Calculated properties

Task: estimate the HSE06 result for Ag(C4H4N2)(NO2) in C2/c.
Answer: computed E_gap 2.89 eV

Task: estimate the r2SCAN result for tetragonal Ni2IrZn4 in I4/mmm (remark: metallic, and in good metals electrons carry most of the heat).
Answer: K/μ 2.50, longitudinal wave velocity 4.94 km s⁻¹, transverse speed of sound 2.52 km s⁻¹, mean sound speed 2.83 km s⁻¹, Debye temperature T_D 351 K and κ_min 0.97 W/(m·K)

Q: What does r2SCAN give for tetragonal AuAlBi in P4/nmm?
A: The main component V_zz of the EFG tensor at Al is 0.37 ×10²¹ V/m², the EFG asymmetry (Al) is 0.00, the absolute value of the nuclear quadrupole coupling constant of aluminum is 1.30 MHz, the maximum aluminum nuclear quadrupole resonance (NQR) frequency is 0.390 MHz, the main component V_zz of the EFG tensor at Bi is -18.8 ×10²¹ V/m² and the EFG asymmetry (Bi) is 0.00.

Task: estimate the r2SCAN result for tetragonal La2MgIr4Si3 in P-4m2.
Answer: absolute value of the nuclear quadrupole coupling constant of magnesium 2.05 MHz and maximum magnesium nuclear quadrupole resonance (NQR) frequency 0.615 MHz

Q: What does r2SCAN give for monoclinic Ca4Mg2Zn3 in C2/m?
A: The interband part of Im ε(ω) at a photon energy of 0.5 eV is 105, the interband part of Im ε(ω) at a photon energy of 0.75 eV is 55, the interband part of Im ε(ω) at a photon energy of 1 eV is 25, the interband part of Im ε(ω) at a photon energy of 1.25 eV is 15, the interband part of Im ε(ω) at a photon energy of 1.5 eV is 10 and the interband part of Im ε(ω) at a photon energy of 2 eV is 6.5.

Task: estimate the r2SCAN result for rhombohedral La2MnAl3 in R-3m.
Answer: PDOS(E_F) of lanthanum 5d orbitals per eV per atom of La 0.70, PDOS(E_F) of lanthanum 4f orbitals per eV per atom of La 0.11, PDOS(E_F) of manganese 3d orbitals per eV per atom of Mn 0.50 and PDOS(E_F) of aluminum 3p orbitals per eV per atom of Al 0.27

Q: What does r²SCAN+U+rVV10 give for trigonal TlVAsI6 in P312?
A: The occupied As 4s band centre relative to the VBM is -10.53 eV, the n(As 4p) per atom summed over filled states is 2.7, the n(I 5p) per atom summed over filled states is 5.2 and the occupied I 5p band centre relative to the VBM is -2.14 eV.

Task: estimate the r²SCAN+rVV10 result for rhombohedral ZrHSeBr in R3m.
Answer: n(Br 4p) per atom summed over filled states 5.2 and occupied Br 4p band centre relative to the VBM -3.82 eV

Task: estimate the r2SCAN result for tetragonal Ti4Nb4Rh in I4/mmm.
Answer: optical dielectric constant (real part, 633 nm) -7.6 and Im(ε) at 633 nm 26

Task: estimate the r2SCAN result for tetragonal Ni2ZnGa in P4/mmm.
Answer: optical dielectric constant (real part, 633 nm) -5.7 and Im(ε) at 633 nm 12

Task: estimate the r²SCAN+rVV10 result for orthorhombic Pb3O2I2 in Pnma.
Answer: energy above hull (E_hull) 0.0 meV/atom, cohesive energy 3.66 eV atom⁻¹, ρ 7.57 g/cm³ and formation energy with SOC -0.990 eV atom⁻¹

Q: What does r2SCAN give for monoclinic TmYb2(BO3)2 in C2/m?
A: The formation energy per atom is -3.01 eV atom⁻¹.

Q: What does r2SCAN give for trigonal KLiTcF6 in P-31c?
A: The site-resolved magnetic moment (Tc) is 1.74 μB and the site-resolved magnetic moment (F) is 0.07 μB.

Task: estimate the r²SCAN+rVV10 result for orthorhombic Rb2NiWS4 in Fddd.
Answer: average atomic basin volume of rubidium from Bader analysis 27.6 Å3, average atomic basin volume of nickel from Bader analysis 13.0 Å3, average atomic basin volume of tungsten from Bader analysis 15.4 Å3 and average atomic basin volume of sulfur from Bader analysis 30.9 Å3

Task: estimate the r2SCAN result for Ti3AuIn2 in P4/mmm.
Answer: mean imaginary part of the interband dielectric function from 800 to 2500 nm 32

Task: estimate the r²SCAN+rVV10 result for tetragonal La4GeS3 in I4/mmm.
Answer: cell volume per atom 26.6 Å³/atom